Computed values

With DFT-r2SCAN, we obtain for CaLa2Ir2 [P4/mbm] a ΔE$_f$ of -0.60 eV/atom. Calculations on Sr$_6$BiSb$_2$I$_3$ [No. 12] with r²SCAN+rVV10 yield a ΔE$_f$ of -1.54 eV/atom. Calculations on KWO(P2O7) [P21/c] with r²SCAN+U yield a ΔE$_f$ of -2.43 eV/atom. Calculations on Ag$_2$CuPtO$_4$ [No. 10] with r²SCAN+U yield a ΔE$_f$ of -0.57 eV/atom. Calculations on V8Ga2C3N3 [P-3m1] with DFT-r2SCAN yield a ΔE$_f$ of -0.82 eV/atom. Calculations on NiIn$_2$Se$_4$ [No. 1] with r²SCAN+rVV10 yield a ΔE$_f$ of -0.53 eV/atom. With DFT-r2SCAN, we obtain for V$_6$PtAu [No. 200] a ΔE$_f$ of -0.30 eV/atom. With r²SCAN+rVV10, we obtain for BaSr$_2$SnN [No. 123] a ΔE$_f$ of -0.78 eV/atom. Calculations on Sr$_6$NiPt [No. 163] with DFT-r2SCAN yield a ΔE$_f$ of -0.26 eV/atom. With DFT-r2SCAN, we obtain for LaMgZn17 [R3m] a ΔE$_f$ of -0.15 eV/atom. Calculations on Y$_8$CN$_3$S$_4$ [No. 166] with DFT-r2SCAN yield a ΔE$_f$ of -1.98 eV/atom. Calculations on IrPdSb [No. 129] with DFT-r2SCAN yield a ΔE$_f$ of -0.24 eV/atom. With DFT-r2SCAN, we obtain for ScCr$_4$Al$_8$ [No. 139] a ΔE$_f$ of -0.27 eV/atom. Calculations on LaIrSi$_2$ [No. 63] with DFT-r2SCAN yield a ΔE$_f$ of -1.01 eV/atom. Calculations on Ni$_6$ZnAl$_3$ [No. 11] with DFT-r2SCAN yield a ΔE$_f$ of -0.46 eV/atom. With DFT-r2SCAN, we obtain for Rb$_2$CuV$_2$O$_4$(PO$_4$)$_2$ [No. 14] a ΔE$_f$ of -2.32 eV/atom. With DFT-r2SCAN, we obtain for Cs$_2$Cu$_3$InF$_{12}$ [No. 12] a ΔE$_f$ of -2.36 eV/atom. Calculations on Zr5GeSb2 [I4/mcm] with DFT-r2SCAN yield a ΔE$_f$ of -0.84 eV/atom. Calculations on Pd7AuTe2 (palladium gold telluride) [#139] with DFT-r2SCAN yield a ΔE$_f$ of -0.20 eV/atom. With r²SCAN+rVV10, we obtain for Hg$_3$PuTe$_2$F$_6$ [No. 12] a ΔE$_f$ of -2.16 eV/atom. Calculations on MgBi$_2$ [No. 12] with r²SCAN+rVV10 yield a ΔE$_f$ of -0.05 eV/atom. With DFT-r2SCAN, we obtain for CaRhPdSn$_2$ [No. 129] a ΔE$_f$ of -0.69 eV/atom. Calculations on MgNi$_3$N [No. 221] with DFT-r2SCAN yield a ΔE$_f$ of -0.20 eV/atom. With DFT-r2SCAN, we obtain for Ir$_3$Zn [No. 12] a ΔE$_f$ of -0.09 eV/atom. With DFT-r2SCAN, we obtain for Ca5Ga2Sn [I4/mcm] a ΔE$_f$ of -0.57 eV/atom. Calculations on PdRhTe [P21/m] with DFT-r2SCAN yield a ΔE$_f$ of -0.28 eV/atom. Calculations on Pd6PtZn2 [P42/mnm] with DFT-r2SCAN yield a ΔE$_f$ of -0.32 eV/atom. With r²SCAN+rVV10, we obtain for C$_{12}$H$_{16}$NiO$_2$S$_8$ [No. 2] a ΔE$_f$ of -0.10 eV/atom. Calculations on Sr2ErCu2GaO7 [Ima2] with r²SCAN+U yield a ΔE$_f$ of -2.45 eV/atom. Calculations on Hf$_3$MnIr$_2$ [No. 65] with DFT-r2SCAN yield a ΔE$_f$ of -0.73 eV/atom. With DFT-r2SCAN, we obtain for Ba$_2$Pd$_4$Al$_3$ [No. 64] a ΔE$_f$ of -0.63 eV/atom. Calculations on GdCo9Si4 [I4/mcm] with DFT-r2SCAN yield a ΔE$_f$ of -0.39 eV/atom.